Calculated properties

Within r2SCAN+rVV10, the band of the symmetric N-H stretch of weakly hydrogen-bonded NH2 bonded to Si (one mode per cell) at the reacting site after the step N-H* + SiMe3Cl → N-SiMe3* + HCl on β-Si<sub>3</sub>N<sub>4</sub>(0001) with surface densities of 6.0 nm⁻² for NH<sub>2</sub> and 6.0 nm⁻² for NH (1.5 nm² surface cell) (remark: such values missed their lab check in r2SCAN+rVV10; the product may have lower forms) is found to have a wave number (harmonic) of 3515 cm⁻¹ and a harmonic frequency with H replaced by D of 2541 cm⁻¹.
Within rev-vdW-DF2, the band of the bend of SiH bonded to Ge and two Si (2 modes per cell) at the reacting site before the step Si2H6(g) → Si2H5* + H* (at two bonded surface atoms (bare Ge and bare Ge)) on otherwise hydrogen-covered silicon (110) face (1.3 nm² surface cell) is found to have an intensity-weighted mean harmonic frequency of 595 cm⁻¹.
Within rev-vdW-DF2, the band of the bend of OH bonded to two Al and Hf (the lower in wavenumber of 2 such; 2 modes per cell) at the reacting site after the step O-H* + HfCl4 → O-HfCl3* + HCl on hydroxylated α-Al<sub>2</sub>O<sub>3</sub>(0001) (15.3 bridging OH/nm²) (1.4 nm² surface cell) (remark: such values missed their lab check in r2SCAN+rVV10; the product may have lower forms) is found to have an intensity-weighted mean harmonic frequency of 841 cm⁻¹.
Within PBEsol at r2SCAN's lattice, a complex of a substitutional carbon impurity at the silicon site and a substitutional fluorine impurity at the oxygen site in α-quartz silica in P3<sub>2</sub>21 (charge 0, C1 symmetry, local vibrational mode: the 2nd highest of 4, mainly a stretch of Si-F, in a phonon gap) (remark: its lab check passed, but had no case like this) is found to have a wave number within the harmonic approximation of 924 cm⁻¹.
Within HSE06-D3(BJ), the band of the N-H stretch of weakly hydrogen-bonded NH bonded to three Al (one mode per cell) at the reacting site after the step N-H* + HfCl4 → N-HfCl3* + HCl on NH<sub>2</sub>/H-terminated AlN(10-10) (one NH<sub>2</sub> on each surface Al, one H on each surface N) (0.9 nm² surface cell) (remark: the product may have lower forms) is found to have a wave number (harmonic) of 3393 cm⁻¹.
Within HSE06 at r2SCAN's lattice, a complex of a substitutional nitrogen impurity at the oxygen site and a zinc-on-gallium antisite defect in IGZO in P2/m (Ga and Zn ordered in rows, charge +3, C1 symmetry, local vibrational mode: the 2nd highest of 3, an asymmetric O-N-O stretch) (remark: its lab check passed, but had no case like this) is found to have a wave number within the harmonic approximation of 1031 cm⁻¹.
Within ωB97X-D3(BJ), gaseous AlClI⁺ (singlet, cation of: chloroiodoaluminium) is found to have a mode 1 harmonic frequency (4 modes sorted low to high) of 120 cm⁻¹, a mode 2 harmonic frequency (4 modes sorted low to high) of 121 cm⁻¹, a mode 3 harmonic frequency (4 modes sorted low to high) of 295 cm⁻¹ and a mode 4 harmonic frequency (4 modes sorted low to high) of 735 cm⁻¹.
The band of the N-C stretch of CH3 bonded to N (mixed with the skeletal bend at Hf bonded to three N and O; N-C stretch of CH2 bonded to C and N; the higher in wavenumber of 2 such; 3 modes per cell) at the reacting site after the step O-H* + Hf(NEtMe)4 → O-Hf(NEtMe)3* + HNEtMe on Ge(100)-(2×1):H,OH (one of each per dimer, OH at the same end of every dimer in a row) (1.3 nm² surface cell) was studied in PBEsol (remark: the product may have lower forms), where its intensity-weighted mean harmonic frequency equals 1149 cm⁻¹.